First-principles data

am-SiO2 with a surface OH concentration of 4.1 per nm², C atom (in C12H33HfN4; bonded to 3 H and C; C-C 1.52 Å) of reacted Hf(NEtMe)4 (turned into C12H33HfN4 (with H from the slab, on O)), coverage 0.69 per nm²; PBEsol ΔSCF on r2SCAN+rVV10 geometries (remark: its lab check passed, but had no case like this; one small patch, and a learned potential made the glass; the surface is metastable, as it has a lower form; other products may be lower); C 1s XPS binding energy referred to the vacuum level of the surface before adsorption and calibrated to a single measured peak 290.10 eV